* amorphous Al₂O₃ surface bearing 7.2 OH groups per nm², reaction OH* + Si(nBu)(OH)3 → C4H11O3Si* + H2O (Si(nBu)(OH)3 = butyltrihydroxysilane), supercell area 1.11 nm², p_gas = 10 Pa: transition-state theory on r²SCAN+rVV10 (remark: this method missed its lab check on sticking probabilities; one patch of a glass that a learned potential made; the slab has a lower form; with estimated vibrations) activation energy for reaction out of the adsorbed state from the Arrhenius equation at 250 °C 0.45 eV, lg(A/s⁻¹) for the forward reaction of the adsorbed reactant, T = 250 °C 13.8, log10 of the forward rate constant from the adsorbed state (s⁻¹) at 250 °C 9.4, common logarithm of the rate coefficient for the reverse process (per second) at 250 °C 13.0, log10 of the reactive sticking probability at 250 °C -0.1
* amorphous SiO₂ surface bearing 4.1 OH groups per nm², reaction [C3H8Si]H* + RuO4 → [C3H8Si]ORuO2(OH)* at a full inhibitor layer of (dimethylamino)trimethylsilane (bound by SiMe3(NMe2) + H* → SiC3H9* + C2H7N; 2.8 per nm²), supercell area 1.45 nm², p_gas = 10 Pa: transition-state theory on r²SCAN+rVV10 (remark: not checked against measurements; an unconfirmed saddle; one patch of a glass that a learned potential made; the slab has a lower form; with estimated vibrations) activation energy for reaction out of the adsorbed state from the Arrhenius equation at 250 °C 1.18 eV, lg(A/s⁻¹) for the forward reaction of the adsorbed reactant, T = 250 °C 12.0, log10 of the forward rate constant from the adsorbed state (s⁻¹) at 250 °C 0.6, common logarithm of the rate coefficient for the reverse process (per second) at 250 °C -1.9, log10 of the forward rate per site in s⁻¹ at 250 °C, ignoring the reverse reaction -7.3
* non-crystalline Si₃N₄ with 4.3 surface NH₂ and 4.3 surface NH per square nanometer, reaction N-H* + Hf(NMe2)4 → N-Hf(NMe2)3* + HNMe2 (Hf(NMe2)4 = tetrakis(dimethylamido)hafnium) at a full inhibitor layer of hexafluoroacetylacetone (enol) (bound by Hhfac + NH2* → C5HO2F6* + NH3; 1.7 per nm²), less one molecule per cell,, supercell area 1.16 nm², p_gas = 10 Pa: transition-state theory on r²SCAN+rVV10 (remark: not checked against measurements; its edge-sharing tetrahedra may be unusually reactive; one patch of a glass that a learned potential made; the slab has a lower form; with estimated vibrations) activation energy for reaction out of the adsorbed state from the Arrhenius equation at 250 °C 0.45 eV, lg(A/s⁻¹) for the forward reaction of the adsorbed reactant, T = 250 °C 10.7, log10 of the forward rate constant from the adsorbed state (s⁻¹) at 250 °C 6.4, common logarithm of the rate coefficient for the reverse process (per second) at 250 °C 8.0, log10 of the reactive sticking probability at 250 °C -3.7
* clean ruthenium (0001) surface, reaction Hf(NMe2)4 → C8H23HfN4* + H* (by C-H scission; Hf(NMe2)4 = tetrakis(dimethylamido)hafnium) at a full inhibitor layer of trimethylamine (bound by NMe3 → C3H8N* + ½ H2; 3.2 per nm²), less one molecule per cell,, supercell area 1.57 nm², p_gas = 10 Pa: transition-state theory on optB88-vdW//r²SCAN+rVV10 (remark: not checked against measurements; with estimated vibrations) activation energy for reaction out of the adsorbed state from the Arrhenius equation at 250 °C 0.68 eV, log10 of the forward rate constant from the adsorbed state (s⁻¹) at 250 °C 2.0, common logarithm of the rate coefficient for the reverse process (per second) at 250 °C 7.2, log10 of the reactive sticking probability at 250 °C -6.8